Formula	Space group	System	Method	Result
ScZr12Al3	P4/mmm	-	HSE06	electronic density of states near the Fermi level (within about 0.4 eV) 0.787 states/eV per atom
AgIn₃IrPtY₃	P3, #143	Ni_Pt defect, 1 in 6	HSE06	electronic density of states near the Fermi level (within about 0.4 eV) 0.450 states/eV per atom
Br₂Li₄O(100) slab	I4/mmm, #139	3.9 Å film	r2SCAN	EA 1.47 eV
Ag₄MgNi₂Pd₂	Immm, #71	-	SevenNet-l3i5 (machine-learned potential)	cell volume per atom 15.8 Å³ per atom